DFT results

## Ag1 Au3 [Fmmm, no. 69]
AM05 results
density of states within about 0.4 eV of the Fermi level: 0.289 states/eV per atom

## Bi1 Mg1 Na1 [F-43m, no. 216]
DFT-PBEsol results
energy of formation: -0.3 eV per atom

## Mg1 Sn1 Zr6 [P-6m2, no. 187]
DFT-PBEsol results
elastic constant C33: 183.1 GPa
elastic constant C44: 40.85 GPa
Poisson's ratio (Hill average): 0.303
longitudinal speed of sound in a polycrystal: 4.885 km/s
transverse speed of sound in a polycrystal: 2.599 km/s
elastic Debye temperature: 310.5 K

## A15 tantalum
DFT-r2SCAN results
remark: without LO-TO splitting
top optical phonon: 230 cm⁻¹

## Hf1 N2 W2 [Immm, no. 71]
DFT (LDA) results
volume: 12 Å³ per atom

## Bi1 Lu2 Te1 [R-3m, no. 166]
SevenNet-l3i5 (machine-learned potential) results
energy of formation: -0.9 eV per atom

## Cd1 Ti2 [P6_3/mmc, no. 194]
DFT-r2SCAN results
density of states within about 0.2 eV of the Fermi level: 0.492 states/eV per atom
spin polarisation near the Fermi level: 31.81 %

## Be1 Cd2 Te4 Zn1 [R3m, no. 160], +3% biaxial strain in the (0001) plane
DFT-r2SCAN results
remark: without LO-TO splitting
top optical phonon: 462 cm⁻¹

## F6 Ni1 Sn1 [R-3, no. 148], at 5 GPa
PBEsol+U results
largest spin moment on one atom: 1.788 μB

## N1 Pd1 Ti2 [R-3m, no. 166]
PET-OMat-S (machine-learned potential) results
volume: 13 Å³ per atom

## K5AuI4 [C2/m]
DFT-r2SCAN results
calculated band gap: 3.8 eV

## F6 Ra1 Sn1 [R-3, no. 148]
DFT-r2SCAN results
static permittivity: 8